Simulation summary

We ran r²SCAN on lithium and tantalum co-doped GaN, hexagonal BN-like polymorph with planarity enforced, 16.7% and 16.7% of cation sites respectively (fully relaxed Ga₃₂Li₈Ta₈N₄₈ supercell, one special quasi-random structure) (remark: not checked against measurements) and found that its energy relative to the wurtzite phase is 173.6 meV per formula unit.
We ran HSE06 on r2SCAN+rVV10 geometries on AlN in the NaCl (B1) structure containing 12.5% magnesium and 4.17% tungsten on the metal sites (fully relaxed Al₄₀Mg₆W₂N₄₈ supercell, one special quasi-random structure) (remark: the same calculation in r2SCAN+rVV10 missed its lab check) and found that its energy relative to the wurtzite phase is 176.3 meV per formula unit.
We ran DFT-LDA on Al₀.₇₅Sc₀.₂₅N in the NaCl (B1) structure containing 4.17% zinc and 4.17% silicon on the metal sites (fully relaxed Al₃₂Sc₁₂Si₂Zn₂N₄₈ supercell, one special quasi-random structure) (remark: the same calculation in r2SCAN+rVV10 missed its lab check) and found that its energy relative to the wurtzite phase is 98.0 meV per formula unit.
We ran GGA-PBEsol on ZnO in the flat-layer P6_3/mmc-type hexagonal structure (planarity imposed), cation sites 8.33% occupied by In and 4.17% vacant for charge neutrality (fully relaxed Zn₄₂In₄O₄₈ supercell, one special quasi-random structure) (remark: not checked against measurements) and found that its energy relative to the wurtzite phase is 79.5 meV per formula unit.
We ran GGA-PBEsol on (Si, C)-codoped Al₀.₆₇Sc₀.₃₃N in the layered hexagonal structure (buckling fixed at zero, 8.33% cation and 8.33% anion substitution, respectively) (fully relaxed Al₂₈Sc₁₆Si₄C₄N₄₄ supercell, one special quasi-random structure) (remark: not checked against measurements) and found that its energy relative to the wurtzite phase is 100.5 meV per formula unit.
We ran r²SCAN on AlN in the NaCl (B1) structure containing 4.17% zinc and 4.17% germanium on the metal sites (fully relaxed Al₄₄Zn₂Ge₂N₄₈ supercell, one special quasi-random structure) (remark: the same calculation in r2SCAN+rVV10 missed its lab check) and found that its energy relative to the wurtzite phase is 409.4 meV per formula unit.
We ran r2SCAN+rVV10 on Zn₀.₆₇Mg₀.₃₃O with 8.33% of anion sites occupied by S, in the layered hexagonal form held flat (fully relaxed Zn₃₂Mg₁₆O₄₄S₄ supercell, one special quasi-random structure) (remark: not checked against measurements) and found that its energy relative to the wurtzite phase is 95.3 meV per formula unit.
When layered hexagonal (held flat) GaN with Li on 12.5% of the cation sites and Ti on 25% of the cation sites (stress-free, one quasi-random Ga30Ti12Li6N48 cell) is calculated with GGA-PBEsol (remark: not checked against measurements), the energy relative to the wurtzite phase is 154.7 meV per formula unit.
We ran r2SCAN+rVV10 on Zn₀.₆₇Mg₀.₃₃O in the flat-layer P6_3/mmc-type hexagonal structure (planarity imposed), cation sites 4.17% occupied by Al and 2.08% vacant for charge neutrality (fully relaxed Zn₂₉Mg₁₆Al₂O₄₈ supercell, one special quasi-random structure) (remark: not checked against measurements) and found that its energy relative to the wurtzite phase is 26.1 meV per formula unit.
When beryllium and tin co-doped AlN, hexagonal BN-like polymorph with planarity enforced, 16.7% and 16.7% of cation sites respectively (fully relaxed Al₃₂Be₈Sn₈N₄₈ supercell, one special quasi-random structure) is calculated with r²SCAN (remark: not checked against measurements), the energy relative to the wurtzite phase is 297.5 meV per formula unit.
When Dy-doped rocksalt GaN with 4.17% of the cation sites substituted (fully relaxed Ga₄₆Dy₂N₄₈ supercell, one special quasi-random structure) is calculated with r²SCAN (remark: the same calculation in r2SCAN+rVV10 missed its lab check), the energy relative to the wurtzite phase is 880.7 meV per formula unit.
When AlN in the NaCl (B1) structure containing 4.17% calcium and 4.17% tin on the metal sites (fully relaxed Al₄₄Ca₂Sn₂N₄₈ supercell, one special quasi-random structure) is calculated with GGA-PBEsol (remark: the same calculation in r2SCAN+rVV10 missed its lab check), the energy relative to the wurtzite phase is 249.9 meV per formula unit.
When zinc blende ZnO with Zr on 2.08% of the cation sites and compensating vacancies on 2.08% of the cation sites (stress-free, one quasi-random Zn46ZrO48 cell) is calculated with DFT-LDA (remark: not checked against measurements), the energy relative to the wurtzite phase is 20.3 meV per formula unit.
When rock salt Zn0.67Mg0.33O with Se on 4.17% of the anion sites (fully relaxed Zn₃₂Mg₁₆O₄₆Se₂ supercell, one special quasi-random structure) is calculated with r²SCAN (remark: the same calculation in r2SCAN+rVV10 missed its lab check), the energy relative to the wurtzite phase is 131.3 meV per formula unit.
We ran HSE06 on r2SCAN+rVV10 geometries on Li/Zr co-doped zinc-blende GaN (12.5% Li and 25% Zr, as fractions of cation sites) (fully relaxed Ga₃₀Zr₁₂Li₆N₄₈ supercell, one special quasi-random structure) (remark: not checked against measurements) and found that its energy relative to the wurtzite phase is 106.7 meV per formula unit.
We ran HSE06 on r2SCAN+rVV10 geometries on rock salt AlN with Sr on 4.17% of the cation sites and Si on 4.17% of the cation sites (stress-free, one quasi-random Al44Sr2Si2N48 cell) (remark: the same calculation in r2SCAN+rVV10 missed its lab check) and found that its energy relative to the wurtzite phase is 412.0 meV per formula unit.